[r2SCAN] amorphous InGaZnO4, Ga atom (bonded to 4 O; 3.69 Å from the defect) at interstitial H (charge -1; as a hydroxyl; nearest metals Ga at 2.5 Å, Ga at 2.7 Å, In at 2.8 Å, Ga at 3.2 Å and Zn at 3.2 Å) (remark: such values missed their lab check; a learned potential made the glass; it may ionize in a larger cell; metals trap two of the electrons, and in HSE06 such forms are almost never as stable as charge +1; includes a lasting rearrangement of the glass): ⁷¹Ga quadrupolar coupling constant C_Q = 12.7 MHz, η_Q = 0.07